Ag1 Cu2 Zn3 (space group P4/mmm, no. 123) by SG4 → heat of formation -0.1 eV atom⁻¹